DFT results

PBEsol ΔSCF on r2SCAN+rVV10 geometries run on low (α) cristobalite SiO₂(101) with 4.9 Si-H per nm², O atom (in C2H5O2; bonded to C, and to Si of the surface) of reacted acetic acid (turned into C2H5O2 (with H from the slab, on Si)), 0.61 nm⁻² coverage (remark: its lab check passed, but had no case like this; other products may be lower) finished: E_B(O 1s) (adsorbate-free surface E_vac = 0, calibrated to one experimental line) = 537.62 eV, XPS chemical shift of O 1s from the substrate component = -0.08 eV
PBEsol ΔSCF on r2SCAN+rVV10 geometries run on fluorinated wurtzite ZnO(10-10), with 11.9 F per nm², surface O atom (bonded to Zn, and to W of the adsorbate; 0.2 Å above the adsorbate-free surface's top heavy atom) beside reacted WF6 (split into F5W (on O and Zn) and F (on Zn)), coverage 0.75 per nm² (remark: its lab check passed, but had no case like this; the surface is metastable, as it has a lower form; other products may be lower; less sure, as electrons probably drifted into a level that the hole pulls down) finished: E_B(O 1s) (adsorbate-free surface E_vac = 0, calibrated to one experimental line) = 538.55 eV, XPS chemical shift of O 1s from the substrate component = 1.35 eV
PBEsol ΔSCF on r2SCAN+rVV10 geometries run on clean m-ZrO₂(001), O atom (in C5H7O2; bonded to C, and to 2 Zr of the surface) of reacted acetylacetone (enol) (split into C5H7O2 (on Zr) and H (on O)), 0.93 nm⁻² coverage (remark: its lab check passed, but had no case like this; the surface is metastable, as it has a lower form; other products may be lower) finished: E_B(O 1s) (adsorbate-free surface E_vac = 0, calibrated to one experimental line) = 538.01 eV, XPS chemical shift of O 1s from the substrate component = 2.19 eV
HSE06 ΔSCF on r2SCAN+rVV10 geometries run on clean m-HfO₂(001), surface O atom (bonded to 2 Hf, and to Ga of the adsorbate; level with the adsorbate-free surface's top heavy atom) beside intact adsorbed GaEt3, 0.95 nm⁻² coverage (remark: its lab check passed, but had no case like this; the surface is metastable, as it has a lower form) finished: E_B(O 1s) (adsorbate-free surface E_vac = 0, calibrated to one experimental line) = 535.65 eV, XPS chemical shift of O 1s from the substrate component = -0.40 eV
PBEsol ΔSCF on r2SCAN+rVV10 geometries run on α-Al₂O₃ (0001) (hydroxylated, bridging OH: 15.3 nm⁻²), surface O atom (bonded to H and 2 Al, and to Ni of the adsorbate; donating 2 H bonds to O; 0.1 Å above the adsorbate-free surface's top heavy atom) beside the adsorbed product of the step Ni(CO)4 → Ni(CO)3* + CO, 0.73 nm⁻² coverage (remark: its lab check passed, but had no case like this; the product may have lower forms) finished: E_B(O 1s) (adsorbate-free surface E_vac = 0, calibrated to one experimental line) = 535.85 eV, XPS chemical shift of O 1s from the substrate component = 1.51 eV
r2SCAN ΔSCF on r2SCAN+rVV10 geometries run on chlorinated rutile TiO2(110), with 2.6 terminal Cl and 2.6 bridging Cl per nm², O atom (bonded to H and C, and to Ti of the surface; donating an H bond to Cl) of intact adsorbed EtOH, 0.87 nm⁻² coverage (remark: its lab check passed, but had no case like this) finished: E_B(O 1s) (adsorbate-free surface E_vac = 0, calibrated to one experimental line) = 539.15 eV, XPS chemical shift of O 1s from the substrate component = 2.58 eV, initial-state term of ΔE_B(O 1s) relative to the substrate line = 0.98 eV, final-state component of the O 1s CLS (referenced to the substrate line) = 1.60 eV
HSE06 ΔSCF on r2SCAN+rVV10 geometries run on zinc-blende ZnS(110) with a monolayer of H₂S (one per top-layer Zn) that is one-third dissociated to SH and H, O atom (bonded to S and Zn of the surface) of reacted O3 (split into HO2 (with H from the slab, on S) and HOS (with SH from the slab, on Zn)), 0.82 nm⁻² coverage (remark: its lab check passed, but had no case like this; the surface is metastable, as it has a lower form; other products may be lower) finished: E_B(O 1s) (adsorbate-free surface E_vac = 0, calibrated to one experimental line) = 537.58 eV
PBEsol ΔSCF on r2SCAN+rVV10 geometries run on In₂O₃(111) (bixbyite, hydroxylated, bridging OH: 3.4 nm⁻²), surface O atom (bonded to 3 In, and to Si of the adsorbate; 0.3 Å below the adsorbate-free surface's top heavy atom) beside the adsorbed product of the step O-H* + Si2Cl6 → O-Si(SiCl3)Cl2* + HCl (SiCl3 = trichlorosilyl), 0.56 nm⁻² coverage (remark: its lab check passed, but had no case like this; the product may have lower forms) finished: E_B(O 1s) (adsorbate-free surface E_vac = 0, calibrated to one experimental line) = 535.27 eV, XPS chemical shift of O 1s from the substrate component = 1.22 eV